formula	space group	method	remark	formation energy [eV per atom]
LuAl3O6	R3, rhombohedral	GGA-PBE	-	-3.03
AgPdCrF6	P-31c, trigonal	PBE+U	-	-2.05
ordered In0.5Ga0.5Sb0.5As0.5	R3m, rhombohedral	GGA-PBE	doubtful: it includes the strain energy of another functional's geometry	-0.21
In4Al2P3As3	P3m1, trigonal	GGA-PBE	-	-0.30